DFT results

r²SCAN predicts that a slab model of the (001) surface of Y₃Cu₂Zn₄ (about 8 Å thick (on the ordered crystal's own axes)) has an electron work function of 3.71 eV. r²SCAN predicts that the (1 0 0) facet of Nb₈Ir (I4/mmm) (9.7 Å film) has a surface formation energy of 2.89 J/m². r²SCAN predicts that the (0 0 1) facet of CuMnBiSe₃ (P2₁/m) (16.5 Å film) (remark: not the ground state) has an electron affinity (EA) of 4.99 eV. HSE predicts that a Ta-on-Hf substitution (site 2 of 2) in Hf₃Pd₄Bi₂Sb₂ (Fmm2) (1 in 9) has a substitution energy of 2.48 eV. GGA-PBEsol predicts that Au substituting for Ag (next to 9 Ag and 3 Cu) in Ag2Cu5Al5 (P3m1) (1 in 8) has a substitution energy of -0.26 eV. r²SCAN gives the (0 0 1) facet of TaW₃Si₈ (C2/m) (11.9 Å film) an average nearest-neighbor distance ⟨d_NN⟩ of 2.548 Å, a distance between the top and bottom atomic planes of the slab of 10.31 Å and a closest atom–atom distance of 2.506 Å. r2SCAN+SOC predicts that MgZr₃N (Pmmm) has a density of states N(E) averaged over approximately E_F ± 0.4 eV of 0.570 states/eV per atom. r²SCAN predicts that the (0 0 1) facet of K₃WS₄ (I4̄3m) (19.0 Å film) has an average nearest-neighbor distance ⟨d_NN⟩ of 2.570 Å, a distance between the top and bottom atomic planes of the slab of 17.80 Å and a closest atom–atom distance of 2.222 Å. LDA predicts that the (0 1 0) facet of Cs₂AgNbS₄ (Fddd) (14.1 Å film) has an electron affinity (EA) of 2.94 eV. HSE predicts that the (101̄1) facet of Ta₆NbCo₆ (R3̄m) (4.2 Å film) has a density of states N(E) averaged over approximately E_F ± 0.2 eV of 0.506 states/eV per atom, a spin polarization ratio near the Fermi energy of -15.74 % and a maximum spin magnetic moment on a single atom of 1.684 μB. BEEF-vdW gives the (1 1 0) facet of RuNi₂Cu (P4/mmm) (3.6 Å film) an electron work function of 5.09 eV. MACE-MPA-0 (machine-learned potential) predicts that AlGeO₃ (P3̄1m) has a Hill shear modulus of 69.74 GPa, a Hill Young's modulus E_H of 179.8 GPa, an elastic stiffness c11 of 280.2 GPa, an elastic stiffness c12 of 93.20 GPa, an elastic stiffness c13 of 69.68 GPa and an elastic stiffness c33 of 254.8 GPa. GGA-PBEsol gives a neutral Zr interstitial in ZrWO4 (I41/amd) (24-atom cell, from the pure elements) (remark: doubtful: a label or description may not fit the structure that was computed) a defect formation energy of -0.05 eV. HSE predicts that TlInZrBr₆ (R3) (remark: doubtful: it includes the strain energy of another functional's geometry) has an enthalpy of mixing ΔH_mix from the R3̄ end members Tl₂ZrBr₆ and In₂ZrBr₆ of -0.218 meV per atom. Experiment gives undoped LaMnO3 (orthorhombic perovskite, Pnma) an optical gap of 1.1 eV. LC-ωPBE predicts that a Cd-on-Mn substitution in orthorhombic perovskite lanthanum manganite (1 in 8) (remark: doubtful) has a theoretical largest gap near E_F of 6.712 eV. r²SCAN predicts that the (1 0 0) facet of HfAsP (P4/nmm) (7.2 Å film) has an electron work function of 4.55 eV. GGA-PBEsol gives a slab model of the (110) surface of Au₃In₃Sn₂ (about 10 Å thick ({110} on the underlying tetragonal axes)) a density of states N(E) averaged over approximately E_F ± 0.2 eV of 0.391 states/eV per atom. r2SCAN+D3(BJ) gives 1T-vanadium(II) bromide (remark: not the ground state) a theoretical E_g of 2.12 eV. GGA-PBEsol predicts that the (1 0 0) facet of Hf₂TiN₃ (P2₁/m) (10.8 Å film) has a density of states N(E) averaged over approximately E_F ± 0.2 eV of 0.403 states/eV per atom. HSE predicts that the (100) surface of H2V2O5 (C2/m) (17.9 Å film) has an electron work function of 6.63 eV. PBEsol+D3(BJ) gives Al₈Ge (I4/mmm) (remark: doubtful) a density of states N(E) averaged over approximately E_F ± 0.4 eV of 0.445 states/eV per atom. r²SCAN gives the (11-20) surface of Ga2Al2NP3 (P3m1) (7.3 Å film) an ionisation energy of 5.72 eV. r²SCAN predicts that a neutral vacancy on the Ta sublattice (site 2 of 3) in Ta₃CrAl₂C₂ (P3m1) (32-atom cell) has a mean outward relaxation of the nearest neighbours around the defect of -0.016 Å and a maximum host-atom displacement Δr_max of 0.093 Å. LDA+SOC predicts that the (1 1 0) facet of Sc₃CoIn₂ (P4/mmm) (4.5 Å film) has an electron work function of 3.93 eV.